First-principles data

We ran LDA on a neutral La vacancy (next to 3 P and 3 S) in La8P4S3 [C2/m] (30-atom cell) and found that its density of states within about 0.4 eV of the Fermi level is 0.567 states/eV per atom.
We ran PBEsol on a neutral iron-site vacancy (site 1 of 3) in intermetallic MnFe4Pt3Ni4 [Pmmm] (48-atom cell) and found that its density of states within about 0.4 eV of the Fermi level is 0.948 states/eV per atom, its spin polarisation near the Fermi level is -27.99 %, its net spin moment of the cell is 69.95 μB and its largest spin moment on one atom is 3.393 μB.